Computed values

According to EAM (force field), Co2Pd6Ni (space group Fmmm) (-1.5% biaxial strain in the (001) plane) has an energy relative to the unstrained cell of 3.492 meV/atom and a mean in-plane stress, positive in tension of -2.812 GPa.
At the GGA-PBEsol level, NaAgI6 (space group P-1, triclinic) (+1.5% (001) biaxial strain, out-of-plane dimension fixed) shows an energy relative to the unstrained cell of 1.280 meV/atom and a mean in-plane stress, positive in tension of 0.353 GPa.
At the BEEF-vdW level, Cu2HgSiO4 (space group Pmn2_1, orthorhombic) (under uniaxial strain of -2.25% in the [010] direction) shows an energy relative to the unstrained cell of 1.266 meV/atom and a uniaxial stress, positive in tension of -1.271 GPa.
According to PET-OMat-S (machine-learned potential), L10 NiPt (space group P4/mmm, tetragonal) ((100)-plane biaxial strain: -1.2%) has an energy relative to the unstrained cell of 3.896 meV/atom and a mean in-plane stress, positive in tension of -3.906 GPa.
At the r²SCAN level, GeSc2S2Te2 (space group Imm2) (-0.75% uniaxial strain along [010]) shows an energy relative to the unstrained cell of 0.621 meV/atom and a uniaxial stress, positive in tension of -1.068 GPa.
At the EAM (force field) level, Co4NiCu3 (space group R-3m, rhombohedral) ((10-10)-plane biaxial strain: +1%) shows an energy relative to the unstrained cell of 1.802 meV/atom and a mean in-plane stress, positive in tension of 2.487 GPa.
According to PET-OMat-S (machine-learned potential), TiCo2Al2 (space group R3m, rhombohedral) (uniaxial [0001] strain of -3%, laterally clamped) has an energy relative to the unstrained cell of 9.982 meV/atom and a uniaxial stress, positive in tension of -8.204 GPa.
According to GGA-PBEsol, Ga7AlN4P4 (space group P3m1) (+3.38% shear strain between [0001] and [11-20]) has an energy relative to the unstrained cell of 2.747 meV/atom and a shear stress of 1.675 GPa.
At the r²SCAN level, MnCoGe (space group P63/mmc) (-2.25% uniaxial strain along [11-20]) (remark: doubtful) shows an energy relative to the unstrained cell of 4.270 meV/atom and a uniaxial stress, positive in tension of -4.811 GPa.
According to GGA-PBEsol, ScO2 (space group C2/m, monoclinic) (+2.4% (001) biaxial strain, out-of-plane dimension fixed) (remark: doubtful: two programs disagree under PBEsol) has an energy relative to the unstrained cell of 15.53 meV/atom.
At the PBEsol+D3(BJ) level, LaSO (space group Cmce) (-3.6% biaxial strain in the (010) plane, other dimensions held) shows an energy relative to the unstrained cell of 38.28 meV/atom and a mean in-plane stress, positive in tension of -10.00 GPa.
According to MACE-MPA-0 (machine-learned potential), La3Cu2Ge4 (space group C2/m) (+2.4% uniaxial strain along [100]) has an energy relative to the unstrained cell of 3.797 meV/atom and a uniaxial stress, positive in tension of 2.194 GPa.